We ran LAK on r²SCAN geometries on Zn₂SnO₄ (P₄₁₂₂) with 3.12% of the O sites occupied by H (1.5×10²¹ cm⁻³) (dopants neutral and periodically repeated, neighbours 3 Zn and 1 Sn, cell held at the undoped r2SCAN lattice, Wyckoff site symmetry 1, SOC off) (remark: the same calculation in HSE06 missed its lab check) and found that its rise of the absorption edge (undoped host with as many electrons in rigid bands) is 1.357 eV, its optical effective mass (undoped host with as many electrons in rigid bands) is 0.466 m_e and its unscreened plasma energy (undoped host with as many electrons in rigid bands) is 2.14 eV. When a kink in the step along [1-11] on the (110) surface of tungsten [Im3̄m] (unreconstructed kinked (13 11 4̄) surface with 9.3 Å terraces and a kink every 9.1 Å, mean over W sites with CN = 10 (r_cut = 3.28 Å)) is calculated with DFT-PBEsol, the outward displacement from the bulk site (normal to the vicinal surface) is -0.09 Å, the mean change in its bond lengths from the bulk is -1.5 % and the centre of its occupied d states (relative to the Fermi level) is -2.48 eV. We ran ωB97M-V/C-PCM//B3LYP-D4 on scission of the boron–oxygen bond of BF₂-OSi(OH)₃, a cluster model of borosilicate glass, by HF plus H₃PO₄ in water (3 extra explicit H2O, [preassociated etchant] = 1 M, associative mechanism) (remark: this method missed its lab check; no saddle was found, so a constrained structure stands in for it) and found that its Gibbs energy of the third transition state relative to the separated reactants (B-O breaks, 25 °C) is 48.1 kJ/mol. We ran binary-encounter-Bethe (BEB) theory on Hartree-Fock orbitals with an ωB97M-V threshold on gaseous [GaI3]2 (name: gallium triiodide dimer) (remark: this method missed its lab check) and found that its peak total electron-impact ionization cross section is 34.2 Å². When the fourth intermediate in the aqueous cleavage of the Si-N bond of Si(NH2)2(OH)-NH2 (a cluster model of silicon nitride) by H3PO4 with H3O⁺ (3 further explicit waters, etchant at 1 mol/L, its parts already together, associative path; at this point: adduct) is calculated with ωB97M-V/SMD//B3LYP-D4, the Si-N Wiberg bond order (bond to the leaving group) is 0.46, the intrinsic atomic orbital charge on the central Si is 1.78 e and the intrinsic atomic orbital charge on the leaving N is -0.75 e. We ran LAK on r²SCAN geometries on a Zn atom (bonded to 4 O at 1.98 to 2.03 Å) in a-In–Ga–Zn–O with cation ratio In:Ga:Zn = 2:3:1 (defect-free, melt-quenched sample 5) (remark: such values missed their lab check; a learned potential made the glass; the sign means little, as η is near 1) and found that its quadrupole coupling C_Q of ⁶⁷Zn is 13.8 MHz. We ran RPBE//rev-vdW-DF2 on the reaction SiF2(CH3)2* → SiF2CH3* + CH3* on Pt(111) and found that its energy of the transition state relative to the gas-phase reactant is 1.90 eV. We ran HISS on substitutional hydrogen on an oxygen site, H_O, in amorphous indium aluminum zinc oxide (In:Al:Zn = 3:1:2) (mean value over the sites) (remark: a learned potential made the glass; not checked against measurements; leaves out levels buried in the valence band, so may be too shallow; some of its traps are shallow in r2SCAN, and may ionise in a larger cell) and found that its filled Kohn-Sham defect level relative to the conduction band minimum (charge -1) is -1.27 eV.